DFT results

formula; system; functional; remark; result
GaF3(01-12) with one added GaF3 unit; ligand transfer F* + Si(CH3)4 → CH3* + SiF(CH3)3, which hands CH3 to the added Ga atom (originally bonded to 6 F), 2.01 nm² cell; rev-vdW-DF2//r2SCAN+rVV10; "r2SCAN+rVV10 missed its lab check on barriers; a higher saddle may lie on the way; a surface atom is also pulled from its site; the barrier may be largely the molecule's release from another site; the product has a lower form; the saddle covers only part of the step; the saddle may be that of another motion"; overall activation barrier including product desorption (maximum energy increase from any state to a subsequent one) 1.20 eV
OH-terminated α-cristobalite SiO2(101) with 4.9 OH nm⁻² as single silanols; reaction O-H* + Al(NMe2)3 → O-Al(NMe2)2* + HNMe2 (first ligand exchange), simulation box cross-sectional area: 1.63 nm2; HSE06-D3(BJ)//r2SCAN+rVV10 with a ωB97M-V cluster correction; "r2SCAN+rVV10 missed its lab check on barriers; no saddle was found; the barrier from the intact adsorbed state is unknown; the path ends above the lowest product, and the step's own rise may be far lower"; overall Ea (max. rise from any state to a later state, incl. desorption) 1.81 eV